First-principles data

SevenNet-0 (machine-learned potential) predicts that ErFeC₂ (Amm2, No. 38) has an E_form of -0.38 eV/atom.
rMS-RPBEl gives ScC2 (C2/c) (remark: doubtful: it includes the strain energy of another functional's geometry) an E_form of -0.18 eV/atom.
DFT-HSE06 predicts that Na₂ZnBr₂I₂ (P1, No. 1) has an E_form of -1.30 eV/atom.
DFT-PBEsol gives Ti8SiC3 (R-3m) an E_form of -0.47 eV/atom.
DFT-PBEsol predicts that Y₃Ni₄Zn₂ (C2/m, No. 12) has an E_form of -0.33 eV/atom.
DFT-r2SCAN gives Co₅NiTe₈ (F-43m, No. 216) an E_form of -0.15 eV/atom.
DFT-r2SCAN predicts that MoVSi (Pnma, No. 62) has an E_form of -0.45 eV/atom.
MS2 gives Pb2Zn3STe4 (R3m) (remark: doubtful: it includes the strain energy of another functional's geometry) an E_form of -0.26 eV/atom.